Calculated properties

[r2SCAN] CrNb₆ (space group C2/m): density of states within about 0.2 eV of the Fermi energy = 1.211 states/eV per atom
[PBEsol] tetragonal Ni₂BaP₄: density of states within about 0.2 eV of the Fermi energy = 0.393 states/eV per atom
[HSE06] Zn₃Au (space group P6₃/mmc), using the PdZn₃ cell parameters: density of states within about 0.2 eV of the Fermi energy = 0.202 states/eV per atom
[vdW-DF-cx+U] EuMn2P2 (space group P-3m1): density of states within about 0.2 eV of the Fermi energy = 0.652 states/eV per atom, spin polarization ratio near the Fermi energy = 12.90 %, largest on-site spin moment = 6.651 μB
[HSEsol+SOC] NbGe₂ (space group Fddd): density of states within about 0.2 eV of the Fermi energy = 0.265 states/eV per atom
[HSE06] ordered Sn₀.₅Ge₁.₅C (space group Cm), at 4 GPa (remark: doubtful): density of states within about 0.2 eV of the Fermi energy = 0.242 states/eV per atom
[PBEsol] AuTiZr (space group I4mm): density of states within about 0.2 eV of the Fermi energy = 0.611 states/eV per atom, Fermi velocity averaged over the Fermi surface = 3.286 10⁵ m/s, shear modulus (VRH average) = 51.73 GPa, Hill-averaged Young's modulus = 138.0 GPa, C11 = 200.4 GPa, C12 = 92.19 GPa
[LDA] PdRhTi₄ (space group P4/mmm), -1% isotropic strain within the (001) plane: density of states within about 0.2 eV of the Fermi energy = 0.710 states/eV per atom